Substitutional bismuth on the indium site (Bi(In)) in InP (indium phosphide) (charge 0, atom: In with 4 P at 2.54 to 2.56 Å, 4.2 Å from the defect) was studied in r2SCAN, where its In Bader charge q (ground state) equals 0.82 e and its Bader charge difference Δq of In (defective minus pristine crystal) equals 0.00 e.